Calculated properties

(21-31)-oriented KIn3Cl4 surface (R3m, #160) | r2SCAN+rVV10 | surface energy 0.27 J/m²
(12-32)-oriented K3Ca12Bi4Se3Br9 surface (R32, #155) | r2SCAN | surface energy 0.34 J/m²
NaLu6Pt7 (R-3), (11-20) surface | r2SCAN | surface energy 1.17 J/m²
Ta5Rh29Pt6 (P-6m2), (0001) surface | PBEsol | surface energy 1.84 J/m²
FeGe16Si6O44(PO4) (P1, #1), (-111)-oriented surface | r2SCAN (remark: may be polar) | surface energy 1.30 J/m²
(001)-oriented Pd3B surface (Cmcm, #63) | r2SCAN | surface energy 1.24 J/m²
(101)-oriented Al5As3S3 surface (I212121, #24) | r2SCAN+rVV10 (remark: may be polar) | surface energy 0.99 J/m²
(110)-oriented CuZn7Ta16O48 surface (C2/m, #12) | r2SCAN | surface energy 1.10 J/m²